First-principles data

thermally activated (plasma-free) ALD of TaSi$_{2}$ on TaSi$_{2}$(10$\bar{1}$2) with Si termination, exposures in the order TaI$_{5}$, SiH$_{4}$, H$_{2}$, doses: 10 Pa for 2 s then 100 Pa for 10 s then 100 Pa for 10 s, with 5 s purges / a mean-field microkinetic model on r2SCAN+rVV10//rev-vdW-DF2 (worse than guessing on published processes) (remark: this model missed its lab check; growth from the precursor alone may be false; some by-products' volatility is assumed; saturation is unsure, as dense layers rebuild the surface; no growth of TaSi2; that may be false, as this functional puts deposition too far uphill; the outcome rests on a by-product's vapour pressure, which is very unsure) / net Si growth per cycle at 200 °C: 0.00 atoms/nm² / net Ta growth per cycle at 200 °C: 0.00 atoms/nm²
thermally activated (plasma-free) ALD of WSi$_{2}$ on tetragonal WSi$_{2}$(112) with Si termination, half-cycles in the order WF$_{6}$, Si$_{3}$H$_{8}$, doses: 10 Pa for 2 s then 100 Pa for 10 s, with 5 s purges / a mean-field microkinetic model on rev-vdW-DF2 (worse than guessing on published processes) (remark: this model missed its lab check; some by-products' volatility is assumed; saturation is unsure, as dense layers rebuild the surface; no growth of WSi2; that may be false, as this functional puts deposition too far uphill) / net Si growth per cycle at 100 °C: 0.00 atoms/nm² / net W growth per cycle at 100 °C: 0.00 atoms/nm² / net Si growth per cycle at 200 °C: 0.00 atoms/nm² / net W growth per cycle at 200 °C: 0.10 atoms/nm²
thermal ALD of TiSi$_{2}$ on silicon-terminated TiSi$_{2}$(111) (C54 structure) with TiCl$_{4}$ as the precursor followed by SiH$_{4}$ as the co-reactant, doses: 10 Pa for 2 s then 100 Pa for 10 s, with 5 s purges / a mean-field microkinetic model on r2SCAN+rVV10//rev-vdW-DF2 (worse than guessing on published processes) (remark: this model missed its lab check; some by-products' volatility is assumed; saturation is unsure, as dense layers rebuild the surface; self-limited growth) / net Si growth per cycle at 300 °C: 0.80 atoms/nm² / net Ti growth per cycle at 300 °C: 0.40 atoms/nm² / net Si growth per cycle at 400 °C: 3.6 atoms/nm² / net Ti growth per cycle at 400 °C: 1.8 atoms/nm²
thermal ALD of TiSi on Si-terminated TiSi(210) (axes b < c < a) from TiCl4, then SiH3N(CH3)2, doses: 10 Pa for 2 s then 100 Pa for 10 s, with 5 s purges / a mean-field microkinetic model on optB88-vdW//rev-vdW-DF2 (worse than guessing on published processes) (remark: this model missed its lab check; saturation is unsure, as dense layers rebuild the surface; no growth of TiSi; that may be false, as this functional puts deposition too far uphill) / net Si growth per cycle at 100 °C: 0.00 atoms/nm² / net Ti growth per cycle at 100 °C: 0.00 atoms/nm² / net Si growth per cycle at 200 °C: 0.00 atoms/nm² / net Ti growth per cycle at 200 °C: 0.00 atoms/nm²